amorphous indium gallium zinc oxide with an atomic ratio of In:Ga:Zn = 3:1:1, O atom (bonded to 3 In and 1 Ga; 2.60 Å from the defect) at an O vacancy (charge 0; the missing O was bonded to 2 In and 1 Zn; nearest metals In at 2.0 Å, Zn at 2.1 Å, In at 2.6 Å, In at 2.7 Å and Ga at 3.4 Å) by r2SCAN (remark: such values missed their lab check; a learned potential made the glass; it may ionize in a larger cell) -> electric quadrupole coupling constant C_Q of the O-17 nucleus 2.84 MHz, quadrupolar asymmetry parameter η_Q 0.56
SiO2 on (001)-oriented Si, Si dangling bond (backed by three Si, a centre of the Pb family) near the interface, 0.9 Å into the Si from interface 1, total charge +1, reaction: Si-H + H in a bond of the channel → bare Si + H2 by r2SCAN (remark: one path at one site in one model; the H2 is bound to the site; may include a change elsewhere in the stack; only H's modes are counted; the same calculation in HSE06 missed its lab check) -> zero-point energy of the transition state minus that of the reactant state, with hydrogen -0.135 eV, change in forward barrier height due to zero-point energy, deuterated -0.095 eV, ZPVE correction to the reverse reaction barrier with H -0.114 eV, zero-point contribution to the barrier of the back reaction with deuterium -0.081 eV, reaction ZPE change, products minus reactants, with ¹H -0.021 eV, reaction-energy shift from zero-point motion for ²H -0.015 eV
low-density a-InGaZnO4 (ρ = 5.53 g/cm³), O atom (neighbours Ga at 1.84 Å (which has 4 O), Ga at 1.86 Å (3 O), In at 2.30 Å (6 O); 2.48 Å from the defect) at an O vacancy (charge +1; the missing O was bonded to 2 Ga and 3 Zn; nearest metals Ga at 1.6 Å, Zn at 2.3 Å, Zn at 2.4 Å, Ga at 2.4 Å and Zn at 2.4 Å) by HSE06 on r²SCAN geometries (remark: not checked against measurements; a learned potential made the glass; this form is never the stable one in HSE06) -> ¹⁷O a_iso -61.0 MHz, principal ¹⁷O hyperfine coupling constant of smallest magnitude -47.9 MHz, intermediate-magnitude principal component of the oxygen-17 hyperfine interaction -48.6 MHz, principal ¹⁷O hyperfine coupling constant of largest magnitude -86.5 MHz
bare TiC(100), HfCl4 adsorbed, 1.21 nm² cell by rev-vdW-DF2//r²SCAN+rVV10 (remark: not checked against measurements) -> energy change on adsorption of the intact molecule (negative if bound) -2.57 eV
α-cristobalite SiO2(101) terminated by 4.9 non-geminal single silanol groups per nm², reaction O-Sn(NMe2)3* + NH3 → O-Sn(NH2)(NMe2)2* + HNMe2 (co-reactant's ligand exchange; following O-H* + Sn(NMe2)4 → O-Sn(NMe2)3* + HNMe2; the grafted Sn is bonded to one O of the surface), 1.63 nm² cell by ωB97M-V//r²SCAN+rVV10 with a CCSD(T) cluster correction (remark: r2SCAN+rVV10 missed its lab check on barriers) -> ΔE‡ (from the adsorbed state) 0.54 eV, transition state energy with respect to the isolated reactants -0.15 eV, reverse barrier from the adsorbed products 0.67 eV, overall reaction barrier, maximum energy rise from any state to a subsequent state, including product desorption 0.87 eV
a-HfO2 (6.7 OH/nm²), reaction O-H* + Hf(NMe2)4 → O-Hf(NMe2)3* + HNMe2 (Hf(NMe2)4 = tetrakis(dimethylamido)hafnium) at a full inhibitor layer of hexanethiol (bound by HexSH + OH* → C6H13S* + H2O; 4.2 per nm²), 1.19 nm² cell by r²SCAN+rVV10 (remark: one patch of a glass that a learned potential made) -> d(H–N) of the reacting pair at the TS 1.46 Å, d(Hf–O) of the reacting pair at the TS 2.33 Å, d(O–H) of the reacting pair at the TS 1.12 Å, d(Hf–N) of the reacting pair at the TS 2.22 Å
amorphous InGaO_x (In/Ga = 1/2), O atom (bonded to 1 In and 2 Ga at 1.85 to 2.07 Å) (the lower in coupling of 2 such), defect-free, quenched sample 1 by r²SCAN with semicore states (remark: such values missed their lab check; a learned potential made the glass) -> electric quadrupole coupling constant C_Q of the O-17 nucleus 4.60 MHz
Mg-doped wurtzite GaN with 12.5% cation substitution and compensating N vacancies on 4.17% of N sites, stress-free, one quasi-random Ga42Mg6N46 cell, uniform polarization reversal through the layered hexagonal structure by r2SCAN -> P_s = ΔP/2 along the c axis 122.3 μC/cm2
rough fcc Ir(100) surface with 0.5 monolayer of self-adatoms randomly distributed over lattice sites, mean of 2 samples, 118 Å² surface cell by r²SCAN + Boltzmann transport (remark: this method missed its lab check) -> degree of diffuse electron scattering, 1 - p (0 when purely specular) 0.858, thickness-normalized surface resistivity contribution, Δρ·t per surface, thick film 6.36 μΩ cm nm
amorphous indium gallium zinc oxide with an atomic ratio of In:Ga:Zn = 2:1:1, O atom (bonded to 3 In and 1 Ga; 3.26 Å from the defect) at interstitial H (charge -1; as a hydroxyl; nearest metals Zn at 2.3 Å, In at 2.6 Å, In at 2.7 Å, In at 3.0 Å and In at 3.0 Å) by HSE06 on r²SCAN geometries (remark: such values missed their lab check; a learned potential made the glass; it may ionize in a larger cell; metals trap two of the electrons, and in HSE06 such forms are almost never as stable as charge +1) -> electric quadrupole coupling constant C_Q of the O-17 nucleus -3.40 MHz
the reaction CH3CH(CH3)NCH* + O* → CH3CH(CH3)NC* + OH* on Ni(111) by harmonic transition-state theory on rev-vdW-DF2 (remark: this method missed its lab check on barriers) -> log10(k_f/s⁻¹) at 200 °C, per site at unit coverages 1.1, log10(k_f/s⁻¹) at 300 °C, per site at unit coverages 3.4, log10(k_f/s⁻¹) at 400 °C, per site at unit coverages 5.0, log10 of the site-normalized backward rate constant in s⁻¹ at unit coverages, 300 °C 2.2
gas-phase dissociative ionization e⁻ + AlMe(NH2)2 → Al(NH2)2⁺ + CH3 + 2 e⁻ by B2GP-PLYP-D3(BJ)//ωB97X-D3(BJ) (remark: not checked against measurements) -> thermodynamic threshold (T = 0 K) 10.17 eV